Calculated properties

Hf2ZrS5Te, sheet
functional: r2SCAN
electron affinity: 5.02 eV